Calculated properties

crystal  case  functional  remark  result
Al₂O₃ film on the As-terminated GaAs(001) substrate  Al atom (bonded to 3 O at 1.80 to 1.82 Å and 1 As at 2.41 Å; 0.9 Å into the amorphous Al2O3 from the interface) in a stack  PBEsol ΔSCF on HSE06 geometries  atoms' shifts narrowly missed their lab check; one small model of the interface; the frozen core made Al's shifts 12% off in test molecules  core-level Al 2p binding-energy shift (relative to the mean line inside the amorphous Al2O3) -0.88 eV; initial-state part of the Al 2p shift (relative to the mean line inside the amorphous Al2O3) -0.07 eV; final-state (screening) part of the Al 2p shift (relative to the mean line inside the amorphous Al2O3) -0.81 eV
Si_2O≡Si dangling bond near the Si(001)/HfO₂ interface  0.6 Å into the Si from interface 2, the lower (001) face of Si against HfO2, total charge 0, reaction: Si-H + H′2 → Si-H′ + HH′  r²SCAN+rVV10 + transition-state theory with a kT/h prefactor  one path at one site in one model; the products have a lower arrangement; the same calculation in HSE06 missed its lab check  log10 of the zero-point-corrected reverse rate per second (at 125 °C) -2.4; log10 of the zero-point-corrected reverse rate per second (at 400 °C) 4.1
(213̄0) 180° domain wall in wurtzite SiC  IDB* model, kink interval 2½ cells, step mechanism: kink motion, biaxial strain (in the plane perpendicular to the polarization axis): -2%  r²SCAN+rVV10  this method missed its lab check  expansion across the wall 3 pm
amorphous In-Ga-Zn oxide (In:Ga:Zn = 1:1:4)  O atom (bonded to 1 Ga and 3 Zn; 2.84 Å from the defect) at interstitial H (charge -1; as a hydroxyl; nearest metals Zn at 2.2 Å, Zn at 2.7 Å, In at 2.7 Å, Zn at 2.7 Å and Zn at 2.8 Å)  DFT (r2SCAN)  such values missed their lab check; a learned potential made the glass; it may ionize in a larger cell; metals trap two of the electrons, and in HSE06 such forms are almost never as stable as charge +1  quadrupole coupling C_Q of ¹⁷O -3.26 MHz; field-gradient asymmetry η 0.20